* AlSCl (space group P3m1): HSE06+D3 bulk modulus B_0 23 GPa
* MnCoPd2Ni6 (space group C2): MACE-MPA-0 (machine-learned potential) bulk modulus B_0 175 GPa
* RuRhNi2Cu8 (space group I4/mmm): PET-OMat-S (machine-learned potential) bulk modulus B_0 170 GPa
* Hf3ZnO (space group Cmcm): MACE-MPA-0 (machine-learned potential) bulk modulus B_0 162 GPa
* Ti4C3Bi (space group P6_3/mmc): PBEsol bulk modulus B_0 172 GPa
* YPd3Ga4 (space group P4/mmm): PBEsol bulk modulus B_0 113 GPa
* Zr2Nb2CN3 (space group R3m): PBEsol bulk modulus B_0 289 GPa
* Nb10MoW (space group C2/m): PET-MAD-S 1.6 (machine-learned potential) bulk modulus B_0 122 GPa
* ordered LiBa0.5Sr0.25Ca0.25P (space group C2/m): SevenNet-0 (machine-learned potential) bulk modulus B_0 45 GPa
* MgCd2Y3Au2Ag (space group Amm2): r2SCAN bulk modulus B_0 80 GPa
* Zr2MoN3 (space group C2/m): MACE-MPA-0 (machine-learned potential) bulk modulus B_0 230 GPa
* Ru3WNi2Cu2Al8 (space group Fmmm): PBEsol bulk modulus B_0 176 GPa
* Ga2AlNAs2 (space group P3m1): HSE06 bulk modulus B_0 88 GPa
* ScHfP2 (space group R-3m): PBEsol bulk modulus B_0 127 GPa
* ordered In0.5Al0.5P0.5As0.5 (space group P222_1): PET-OMAD-S (machine-learned potential) bulk modulus B_0 66 GPa
* CsHgBrCl2 (space group P2_1/m): PBEsol bulk modulus B_0 7 GPa
* Bi2STeI2 (space group Pm): PET-OMat-S+D3(BJ) (machine-learned potential) bulk modulus B_0 18 GPa
* SrCo2Ga2 (space group I4/mmm): PBEsol bulk modulus B_0 72 GPa
* CoNi7 (space group Fm-3m): MEAM (force field) bulk modulus B_0 195 GPa
* ordered Ba0.5Sr0.5Rh3Zn2 (space group P6/mmm): PET-OMat-S (machine-learned potential) bulk modulus B_0 108 GPa
* RhNbO4 (space group P2/c): PBEsol bulk modulus B_0 227 GPa
* ordered ZnS0.25Se0.25Te0.5 (space group I-42m): PBEsol bulk modulus B_0 59 GPa
* SnGeC4Si2 (space group I-4): PBEsol bulk modulus B_0 190 GPa
* ordered Hf0.5Ti0.5Rh3In2 (space group Amm2): MACE-MPA-0 (machine-learned potential) bulk modulus B_0 127 GPa